At the HSE06 level, trigonal ZnInIO6 [P321] shows a calculated least direct gap of 2.99 eV. At the r2SCAN level, the (310) surface of PdPtIn [C2/m] shows a surface energy of 1.18 J/m².